Computed values

PBEsol predicts that a sheet of VTe2 (on the lattice of MoTe2) (remark: doubtful) has a DOS near E_F (about ±0.2 eV) of 0.470 states/eV per atom and a spin polarisation near the Fermi level of -14.00 %. PBEsol gives hexagonal LaPt3Ga2 (No. 191) (+1% equibiaxial strain in (0001)) a DOS near E_F (about ±0.2 eV) of 0.349 states/eV per atom, an E_strain of 3.205 meV atom⁻¹ and an average in-plane stress (tensile positive) of 2.845 GPa. LDA predicts that cubic BaSrNiAsO6 (No. 216) (remark: doubtful) has a DOS near E_F (about ±0.2 eV) of 0.453 states/eV per atom. PBE predicts that rhombohedral CdZnTe2 (No. 166) has a DOS near E_F (about ±0.2 eV) of 0.478 states/eV per atom and a ⟨v_F⟩ of 5.286 10⁵ m/s. PBE predicts that Ga4N3As (Amm2) (at 1.5 GPa) has a DOS near E_F (about ±0.2 eV) of 0.088 states/eV per atom. rev-vdW-DF2 gives trigonal MoReSe3Te (No. 156) a DOS near E_F (about ±0.2 eV) of 0.575 states/eV per atom and a maximum local spin moment of 0.001 μB. PBE predicts that rhombohedral SnSi4CGe4 (No. 160) (at p = 6 GPa) (remark: doubtful) has a DOS near E_F (about ±0.2 eV) of 0.092 states/eV per atom. LDA (VWN) predicts that Fe6Ga2C (P4/mmm) (-3.6% biaxial strain in the (100) plane) has a DOS near E_F (about ±0.2 eV) of 1.004 states/eV per atom, a spin polarisation near the Fermi level of -33.18 % and a maximum local spin moment of 1.998 μB. PBEsol gives monoclinic Mn3Fe3Ga2 (No. 12) (+1.6% equibiaxial strain in (010)) a DOS near E_F (about ±0.2 eV) of 0.925 states/eV per atom, a spin polarisation near the Fermi level of 1.78 %, a maximum local spin moment of 1.949 μB, an E_strain of 1.666 meV atom⁻¹ and an average in-plane stress (tensile positive) of 1.255 GPa. PBEsol gives rhombohedral Ta3WC4 (No. 166) (+1% [0001] uniaxial strain) a DOS near E_F (about ±0.2 eV) of 0.341 states/eV per atom, an E_strain of 1.512 meV atom⁻¹ and a uniaxial tensile stress (negative in compression) of 4.487 GPa. MS2 gives Hf2ZrNiSi4 (Pm) a DOS near E_F (about ±0.2 eV) of 0.495 states/eV per atom. PBE predicts that tetragonal NaAuS2 (No. 141) has a DOS near E_F (about ±0.2 eV) of 0.276 states/eV per atom. PBE+D3(BJ) gives trigonal SnTiS2Se2 (No. 156) (with the lattice vectors of SnNbS2Se2) a DOS near E_F (about ±0.2 eV) of 0.480 states/eV per atom. PBE predicts that Sc2AgCu (P4mm) has a DOS near E_F (about ±0.2 eV) of 1.314 states/eV per atom and a ⟨v_F⟩ of 1.669 10⁵ m/s. PBEsol predicts that NaCl-type InAs has a DOS near E_F (about ±0.2 eV) of 0.606 states/eV per atom and a ⟨v_F⟩ of 8.182 10⁵ m/s. PBEsol gives tetragonal Fe5Co4Pd (No. 123) (+0.5% equibiaxial strain in (001)) a DOS near E_F (about ±0.2 eV) of 0.763 states/eV per atom, a spin polarisation near the Fermi level of -64.44 %, a maximum local spin moment of 2.848 μB, an E_strain of 0.303 meV atom⁻¹ and an average in-plane stress (tensile positive) of 1.090 GPa.